Computed values

Calculations on one Kr atom in Si₂₇C₁₈O₄₅H₅₄ model of porous organosilicate glass (SiCOH) with two methyls for every three silicon atoms (at one cell's bottleneck, centred 2.64 Å from the nearest atom of the undisturbed glass, closest contact Kr to H 2.87 Å) with rev-vdW-DF2 on r²SCAN+rVV10 geometries (remark: not checked against measurements; the glass is a bond-switching model; a lower path may be missing; the top is approximate, as no saddle converged) yield an overall permeation barrier along the optimal minimum-energy path (MEP) through the glass, referenced to the isolated gas species of -0.11 eV and an energy barrier for diffusion along the easiest path through the glass (highest point minus lowest-energy site) of 0.11 eV.
With PBE0-D3(BJ) on r²SCAN+rVV10 geometries, we obtain for one H2 molecule in phosphosilicate glass (PSG) with P:Si = 1:8 (Si₃₂P₄O₇₄ model) (remark: not checked against measurements; the glass is a bond-switching model) a median activation energy of permeability for 5 model cells (peak of the lowest-barrier path across the glass, gas-phase reference) of 0.33 eV and an energy barrier for diffusion along the easiest path through the glass (highest point minus lowest-energy site, median of 5 supercells) of 0.48 eV.
With r²SCAN+rVV10, we obtain for one HCl molecule in densified amorphous SiO2 (at one cell's bottleneck, in a ring of 10 Si and 10 O atoms, centred 2.08 Å from the nearest atom of the undisturbed glass, closest contact H to O 1.97 Å) (remark: not checked against measurements; the glass is a bond-switching model; for the intact gas, which may also react with the glass) an overall permeation barrier along the optimal minimum-energy path (MEP) through the glass, referenced to the isolated gas species of 1.66 eV, an energy barrier for diffusion along the easiest path through the glass (highest point minus lowest-energy site) of 2.10 eV and a change in the permeation barrier due to zero-point motion of 0.08 eV.
With rev-vdW-DF2 on r²SCAN+rVV10 geometries, we obtain for one CO molecule in silicon oxycarbide (amorphous, 9 at% C, 0 at% H, model formula Si₄₂C₁₀O₆₄) (at one cell's bottleneck, in a ring of 12 Si, 1 C and 11 O atoms, centred 2.84 Å from the nearest atom of the undisturbed glass, closest contact C to O 2.85 Å) (remark: not checked against measurements; the glass is a bond-switching model; for the intact gas, which may also react with the glass) an overall permeation barrier along the optimal minimum-energy path (MEP) through the glass, referenced to the isolated gas species of -0.08 eV and an energy barrier for diffusion along the easiest path through the glass (highest point minus lowest-energy site) of 0.24 eV.
Calculations on one He atom in amorphous Ga2O3 (at one cell's bottleneck, in a ring of 5 Ga and 5 O atoms, centred 1.43 Å from the nearest atom of the undisturbed glass, closest contact He to O 2.12 Å) with rev-vdW-DF2 on r²SCAN+rVV10 geometries (remark: not checked against measurements; a learned potential made the glass; bonds of the glass change) yield an overall permeation barrier along the optimal minimum-energy path (MEP) through the glass, referenced to the isolated gas species of 1.76 eV and an energy barrier for diffusion along the easiest path through the glass (highest point minus lowest-energy site) of 1.74 eV.
Calculations on one Xe atom in OSG (SiCOH) with one methyl group per three Si atoms (modeled as Si₃₀C₁₀O₅₅H₃₀) (at one cell's bottleneck, centred 0.87 Å from the nearest atom of the undisturbed glass, closest contact Xe to H 2.77 Å) with PBE0-D3(BJ) on r²SCAN+rVV10 geometries (remark: not checked against measurements; the glass is a bond-switching model) yield an overall permeation barrier along the optimal minimum-energy path (MEP) through the glass, referenced to the isolated gas species of 0.87 eV and an energy barrier for diffusion along the easiest path through the glass (highest point minus lowest-energy site) of 1.32 eV.
With r²SCAN on r²SCAN+rVV10 geometries, we obtain for one CO molecule in a-Si₄O₅N₂ (at one cell's bottleneck, in a ring of 6 Si, 1 N and 5 O atoms, centred 1.98 Å from the nearest atom of the undisturbed glass, closest contact C to O 2.39 Å) (remark: not checked against measurements; a learned potential made the glass; for the intact gas, which may also react with the glass) an overall permeation barrier along the optimal minimum-energy path (MEP) through the glass, referenced to the isolated gas species of 1.84 eV.
Calculations on one CO molecule in amorphous SiBCN network in which 8% of the atoms are hydrogen (simulation cell Si₂₈B₂₄N₅₄C₈H₁₀) (at one cell's bottleneck, in a ring of 8 Si, 3 B and 11 N atoms, centred 2 Å from the nearest atom of the undisturbed glass, closest contact O to H 2.20 Å) with r²SCAN on r²SCAN+rVV10 geometries (remark: not checked against measurements; the glass is a bond-switching model; for the intact gas, which may also react with the glass) yield an overall permeation barrier along the optimal minimum-energy path (MEP) through the glass, referenced to the isolated gas species of 1.28 eV.
With r²SCAN on r²SCAN+rVV10 geometries, we obtain for one Kr atom in a-HfSiO₄ (at one cell's bottleneck, in a ring of 1 Hf, 5 Si and 6 O atoms, centred 1.86 Å from the nearest atom of the undisturbed glass, closest contact Kr to O 2.58 Å) (remark: not checked against measurements; a learned potential made the glass) an overall permeation barrier along the optimal minimum-energy path (MEP) through the glass, referenced to the isolated gas species of 3.30 eV and an energy barrier for diffusion along the easiest path through the glass (highest point minus lowest-energy site) of 2.84 eV.
With rev-vdW-DF2 on r²SCAN+rVV10 geometries, we obtain for one triplet O2 molecule in a-C:H (36 at.% H, C₉₆H₅₄) (remark: not checked against measurements; the glass is a bond-switching model; the search can miss sites where the gas takes an electron or reacts; in some cells a lower path may be missing, or another electronic state may be lower, or the top is approximate, as no saddle converged) a median activation energy of permeability for 5 model cells (peak of the lowest-barrier path across the glass, gas-phase reference) of 1.27 eV and an energy barrier for diffusion along the easiest path through the glass (highest point minus lowest-energy site, median of 5 supercells) of 1.40 eV.
With rev-vdW-DF2 on r²SCAN+rVV10 geometries, we obtain for one HF molecule in amorphous SiOCN network in which 11% of the atoms are hydrogen (simulation cell Si₄₀O₄₀N₁₈C₁₀H₁₄) (at one cell's bottleneck, centred 2.55 Å from the nearest atom of the undisturbed glass, closest contact H to O 2.33 Å) (remark: not checked against measurements; the glass is a bond-switching model; for the intact gas, which may also react with the glass) an overall permeation barrier along the optimal minimum-energy path (MEP) through the glass, referenced to the isolated gas species of -0.32 eV and an energy barrier for diffusion along the easiest path through the glass (highest point minus lowest-energy site) of 0.37 eV.
With r²SCAN+rVV10, we obtain for one Kr atom in fluorinated silicate glass (SiOF) containing 7 at.% F (Si₃₆F₈O₆₈ cell) (at one cell's bottleneck, in a ring of 7 Si and 7 O atoms, centred 2.02 Å from the nearest atom of the undisturbed glass, closest contact Kr to O 2.79 Å) (remark: not checked against measurements; the glass is a bond-switching model) an overall permeation barrier along the optimal minimum-energy path (MEP) through the glass, referenced to the isolated gas species of 1.23 eV, an energy barrier for diffusion along the easiest path through the glass (highest point minus lowest-energy site) of 1.55 eV and a change in the permeation barrier due to zero-point motion of 0.02 eV.
With r²SCAN on r²SCAN+rVV10 geometries, we obtain for one CO molecule in amorphous SiO₂ (OH/Si = 1/6, modeled as Si₃₆O₇₅H₆) (at one cell's bottleneck, in a ring of 7 Si and 7 O atoms, centred 2.08 Å from the nearest atom of the undisturbed glass, closest contact O to O 2.45 Å) (remark: not checked against measurements; the glass is a bond-switching model) an overall permeation barrier along the optimal minimum-energy path (MEP) through the glass, referenced to the isolated gas species of 1.24 eV and an energy barrier for diffusion along the easiest path through the glass (highest point minus lowest-energy site) of 1.28 eV.
With r²SCAN on r²SCAN+rVV10 geometries, we obtain for one Xe atom in hydrogenated amorphous silicon carbonitride (SiCN:H) with 21% H (modelled as Si46N32C26H28) (at one cell's bottleneck, centred 2.21 Å from the nearest atom of the undisturbed glass, closest contact Xe to H 2.54 Å) (remark: not checked against measurements; the glass is a bond-switching model; bonds of the glass change; the gas only turns or shifts at the saddle) an overall permeation barrier along the optimal minimum-energy path (MEP) through the glass, referenced to the isolated gas species of 4.90 eV.
With PBE0-D3(BJ) on r²SCAN+rVV10 geometries, we obtain for one NO molecule in OSG network (SiCOH) of composition Si₃₂C₁₆O₄₈H₃₂ whose bridging units are 25% CH₂ (remark: not checked against measurements; the glass is a bond-switching model; the search can miss sites where the gas takes an electron or reacts) a median activation energy of permeability for 5 model cells (peak of the lowest-barrier path across the glass, gas-phase reference) of 0.46 eV.
Calculations on one Kr atom in a-AlN (at one cell's bottleneck, centred 0.85 Å from the nearest atom of the undisturbed glass, closest contact Kr to N 2.60 Å) with r²SCAN on r²SCAN+rVV10 geometries (remark: not checked against measurements; a learned potential made the glass; bonds of the glass change; the gas only turns or shifts at the saddle; a lower path may be missing) yield an overall permeation barrier along the optimal minimum-energy path (MEP) through the glass, referenced to the isolated gas species of 9.42 eV and an energy barrier for diffusion along the easiest path through the glass (highest point minus lowest-energy site) of 4.30 eV.